Computed values

1. Ir in Fm-3m, (111) cleavage with La replacing Ir atoms at the fracture plane, 3.91 La per nm² or 1 per 4 primitive cells of the plane, neutral cell, cut between atomic planes 2.22 Å apart: r²SCAN (remark: not checked against measurements; r2SCAN probably overstates the clean faces' magnetism) Griffith work of fracture after relaxation (both fracture surfaces together) 2.39 J/m^2